{"formula": "sliding α-In2Se3 vdW bilayer (inner cation planes fourfold coordinated, initial stacking AcBbA BcCaB, final stacking AcBbA CaAbC)", "case": "at -2% biaxial strain, sites lettered from the bottom, anions in capitals", "xc": "rev-vdW-DF2", "remark": "not checked against measurements; a layer's own planes slip at some shifts, so it may keep its form only by symmetry; sensitive to the choice of valence shells; a change to the β form may be easier than sliding", "sliding activation barrier E_a [meV per unit cell]": 17.91, "energy barrier per unit area for interlayer sliding [meV/Å^2]": 1.308}